Task: estimate the GGA-PBE result for GaAlSc2Sb4 in P4/mmm.
Answer: volume 25 Å³ per atom

Q: What does GGA-PBEsol give for WCrO6 in P4/mmm (at 12 GPa)?
A: The density of states within about 0.2 eV of the Fermi level is 0.398 states/eV per atom.